First-principles data

We ran LAK on r2SCAN geometries on a Ga atom (bonded to 5 O at 1.90 to 1.97 Å) in amorphous Ga2O3 (a-Ga2O3) (melt-quench model no. 4, without defects) (remark: such values missed their lab check; a learned potential made the glass) and found that its ⁷¹Ga quadrupolar coupling constant C_Q is -14.8 MHz.

When Ga(CH3)3/InP(110) (clean surface) (adsorbed without dissociation, 0.68/nm²) is calculated with r2SCAN+rVV10 (remark: at best metastable, as a reacted form is lower in r2SCAN+rVV10), the shortest Ga_ads–P_surf bond distance is 2.53 Å and the largest Δd(Ga-C) on adsorption is 0.059 Å.

We ran DFT (r2SCAN) on an In atom (bonded to 5 O; 2.74 Å from the defect) at an O vacancy holding one H (charge +1; as H on metal; the missing O was bonded to 3 In; nearest metals In at 1.6 Å, In at 2.2 Å, In at 2.4 Å, In at 3.1 Å and In at 3.8 Å) in amorphous In2O3 (remark: not checked against measurements; a learned potential made the glass; includes a lasting rearrangement of the glass; without the cell's charged background, about 0.2 eV higher per unit of positive charge; with the core hole its sign may differ) and found that its initial-state indium 1s core-electron binding energy minus its mean value in the film without defects is -0.15 eV and its initial-state chemical shift of the In 1s XPS binding energy from the same atom's defect-free value is -0.16 eV.

When a short-circuited ZrN(111)/Al0.67Sc0.33N(0001)/ZrN(111) capacitor with a wurtzite film and N-terminated electrodes (monodomain ordered-alloy ferroelectric (zigzag minority-cation chains) 8 cation layers thick, B1 ZrN constrained to its in-plane lattice, abrupt interfaces) is calculated with TASK on r2SCAN+rVV10 geometries (remark: not checked against measurements; an electrode reconstructed), the internal electric field along the film normal (positive along the polarization) is -5.0 MV/cm.

We ran HSE06-D3(BJ)//r2SCAN+rVV10 on an inhibitor layer of aniline (bound by aniline + OH* → C6H6N* + H2O) on model native oxide of Cu: Cu2O(100), bridging OH coverage 5.6 per nm² (1.43 nm² periodic slab model) (remark: r2SCAN+rVV10 missed its lab check on layers' densities and losses) and found that its θ_sat, until sites run out or further molecules gain over 0.5 eV less than the first is 4.2 molecules per nm².

When a free pair of neutral manganese and silver atoms (lowest-energy state found, μ > 0 for Ag(δ+) polarity) is calculated with scalar-relativistic r2SCAN, the dipole at 0.25 Å internuclear separation is -3.19 D, the dipole at 0.3 Å internuclear separation is 1.06 D, the dipole at 0.35 Å internuclear separation is 1.86 D, the dipole at 0.4 Å internuclear separation is 1.78 D, the dipole at 0.45 Å internuclear separation is 1.91 D and the dipole at 0.5 Å internuclear separation is 2.10 D.

When the nearest metal to an H on metal at interstitial H (charge -1) in indium gallium oxide (amorphous, 2 In per 1 Ga) is calculated with HSE06 ΔSCF on r2SCAN geometries (remark: not checked against measurements; a learned potential made the glass; without the cell's charged background, about 0.2 eV higher per unit of positive charge; some sites include a lasting rearrangement of the glass; most sites probably have a lower form), the site-averaged In 3d CLS (6 In sites, site BE minus mean In BE in the defect-free film) is -0.12 eV, the minimum In 3d core-level binding-energy shift over 6 In sites (relative to the In mean in the defect-free film) is -0.72 eV and the In 3d core-level binding energy shift relative to the In average in the defect-free film (maximum over 6 sites where the atom is In) is 0.51 eV.

We ran r2SCAN ΔSCF on r2SCAN+rVV10 geometries on a surface O atom (bonded to 3 Mo, and to Mo of the adsorbate; 0.1 Å above the adsorbate-free surface's top heavy atom) beside reacted Mo(C6H6)2 (split into C6H6Mo (on Mo and O) and C6H6 (with no bond to the surface)) on Mo(110), with half a layer of O in threefold hollows (2×1) (coverage 0.89 per nm²) (remark: its lab check passed, but had no case like this; other products may be lower) and found that its O 1s binding energy (referenced to the Fermi level, calibrated to one measured line) is 530.72 eV.

We ran DFT (r2SCAN) on rock-salt AlN doped with 8.33 at.% Yb (cation basis) (σ = 0, single SQS configuration, Al44Yb4N48) (remark: the same calculation in r2SCAN+rVV10 missed its lab check) and found that its E − E_wz is 357.6 meV per formula unit.

When the aqueous equilibrium [VO2Cl(H2O)3] + Cl⁻ + H⁺ ⇌ [VOCl2(OH)(H2O)2] + H2O is calculated with PBE0-D3(BJ)/SMD//B3LYP-D4 with no outer waters and a literature proton hydration energy (remark: not checked against measurements, and ωB97M-V/SMD's mean absolute error on binding constants is 8.1 log units), the decadic logarithm of K_eq at 25 °C is 6.3.

When the removal of one surface atom as NH3(g) on GaN(0001) with 7.6 × 10¹⁴ HCl/cm² adsorbed on an initial termination of 75% Ga–OH and 25% Ga–H2O (in-plane supercell area: 1.05 nm2) is calculated with HSE06//r2SCAN+rVV10 (remark: not checked against measurements; a rebuilt layer, which a real surface needn't reach; an upper bound; the polar slab has an unscreened field; the starting surface has a lower form), the energy cost of removal at the easiest site found, with any ligands abstracted from the surface is 1.52 eV.

We ran hybrid DFT (HSE06) on the Mg interstitial in gallium monophosphide (GaP) (remark: a lower state may be missing; this method missed its lab check) and found that its most positive thermodynamically stable charge state is 2 e and its lowest stable defect charge state is 0.00 e.

When the elementary step Ta(NH)Cl3* → TaNCl3* + H* on the N-terminated (10-11) surface of ε-phase TaN is calculated with harmonic transition-state theory on RPBE//rev-vdW-DF2, the base-10 logarithm of the forward reaction rate constant in s⁻¹ at 200 °C is 3.3, the base-10 logarithm of the forward reaction rate constant in s⁻¹ at 300 °C is 5.1, the base-10 logarithm of the forward reaction rate constant in s⁻¹ at 400 °C is 6.3 and the log10(k_rev/s⁻¹) at 300 °C, per site at unit coverages is -3.2.

We ran LAK + Boltzmann transport with a constant mean free path on Cu2 P2 Zr1 (P-3m1, trigonal) (crystal structure from r2SCAN) (remark: the same calculation in r2SCAN missed its lab check; the mean Hall coefficient's sign depends on the scattering that is assumed) and found that its ordinary Hall coefficient R_0 at 295 K in a weak field parallel to a (negative for electron-like carriers) is -9.21 ×10⁻¹⁰ m³/C, its weak-field ordinary Hall constant at 295 K for a c-axis field (positive if hole-like) is 13.2 ×10⁻¹⁰ m³/C and its 295 K ordinary Hall coeff. (low field, avg. over directions, − for electrons, + for holes) is -1.73 ×10⁻¹⁰ m³/C.

When an adlayer of atomic H on Co/Si-terminated CoSi2(110) (1.21 nm² cell) is calculated with RPBE//rev-vdW-DF2 (remark: not checked against measurements; lies above a mixture of thinner and denser layers in rev-vdW-DF2), the integral formation energy per adsorbate at 2.5 nm⁻², referred to gaseous H2 is -0.16 eV.

When a Cr dopant on an In site in ordered In0.125Al0.875N (Cm, monoclinic) (chemically ordered alloy) is calculated with G0W0 from r2SCAN + r2SCAN relaxation energies (remark: less sure for a partly filled d or f shell; a charge may not be stable; an unsure finite-size correction; the host's gap may be too narrow; not converged with the cell's size; not checked against measurements), the trap level E_t − E_v (3+/2+) is 0.26 eV.

We ran PBEsol + Landauer transport on the Σ83 (735)[11-2] symmetric tilt grain boundary in fcc Rh (remark: the same calculation in r2SCAN missed its lab check) and found that its area-normalized resistance is 0.474 fΩ m², its average electron reflection coefficient is 51.8 % and its Landauer conductance per unit area is 1.094 ×10¹⁵ S/m².

When the reaction MoO(NH)Cl* → MoO(HCl)N* on Mo/N-terminated β-Mo2N(001) is calculated with rev-vdW-DF2 (remark: this method puts whole depositions too far uphill), the surface reaction energy ΔE, each adsorbate in its own cell is 2.00 eV.

When B1 Pd2 (Pnnm, orthorhombic) is calculated with r2SCAN + Boltzmann transport (remark: this method missed its lab check), the electron-phonon resistivity at 295 K along [100] is 10.3 μΩ·cm, the b-axis phonon-limited resistivity at 295 K is 7.65 μΩ·cm, the phonon-limited electrical resistivity along c at 295 K is 22.8 μΩ·cm and the average electrical resistivity over crystal directions at 295 K, phonon scattering only is 11.0 μΩ·cm.

We ran LAK on r2SCAN geometries on a Ga atom (bonded to 5 O at 1.82 to 2.18 Å) in indium gallium oxide (amorphous, 1 In per 5 Ga) (melt-quench model no. 2, without defects) (remark: such values missed their lab check; a learned potential made the glass; the sign means little, as η is near 1) and found that its ⁷¹Ga quadrupolar coupling constant C_Q is 21.4 MHz.

When the gas-phase reaction Ga(allyl)Me2 → GaMe2 + allyl is calculated with a collision-limit estimate on PBE0-D3(BJ) (remark: not checked against measurements), the upper-bound log10 k(p→∞) at 200 °C, with k in s⁻¹ is -8.0, the upper-bound log10 k(p→∞) at 300 °C, with k in s⁻¹ is -3.4 and the upper-bound log10 k(p→∞) at 400 °C, with k in s⁻¹ is -0.1.

When a surface O atom (bonded to 2 Zr, and to Si of the adsorbate; 0.1 Å above the adsorbate-free surface's top heavy atom) beside reacted SiMe3Cl (split into C3H9Si (on O) and Cl (on Zr)) on bare (-111) surface of monoclinic ZrO2 (surface coverage 0.75 nm⁻²) is calculated with r2SCAN on r2SCAN+rVV10 geometries (remark: other products may be lower), the net Bader charge of the oxygen atom in the ground state is -1.50 e and the net Bader charge of the core-ionized oxygen atom, core-hole charge included is -0.89 e.

We ran HSE06 (partly with r2SCAN force constants) + T-matrix and Boltzmann transport on interstitial Fe in monoclinic HfO2 (P21/c) (charge +3, 3 unpaired electrons, no free-carrier scattering, 1e20 defects/cm³) (remark: the same calculation in r2SCAN missed its lab check on dopants that give free carriers; the defect's scattering is probably a little low; leaves out scattering by the defect's spin or reorientation; the host's anharmonic force constants fit less well than usual) and found that its average inverse relaxation time for phonon-defect scattering at 1.5 THz (force-constant change ΔK only) is 6.3 ns⁻¹, its average inverse relaxation time for phonon-defect scattering at 2 THz (force-constant change ΔK only) is 20 ns⁻¹, its average inverse relaxation time for phonon-defect scattering at 3 THz (force-constant change ΔK only) is 69 ns⁻¹, its average inverse relaxation time for phonon-defect scattering at 4 THz (force-constant change ΔK only) is 100 ns⁻¹, its average inverse relaxation time for phonon-defect scattering at 6 THz (force-constant change ΔK only) is 130 ns⁻¹ and its average inverse relaxation time for phonon-defect scattering at 8 THz (force-constant change ΔK only) is 110 ns⁻¹.

We ran dielectric-dependent r2SCAN hybrid on r2SCAN geometries on K interstitial at the 30° Shockley partial dislocation in elemental silicon (Si) (Fd-3m, cubic) (Burgers vector 1/6⟨112⟩, line along ⟨110⟩, glide plane (111), core structure: glide set, with its core atoms paired along the line, one defect per 15.4 Å of line) (remark: the same calculation in r2SCAN missed its lab check) and found that its defect–dislocation binding energy for q = +1, positive for attraction is 3.86 eV.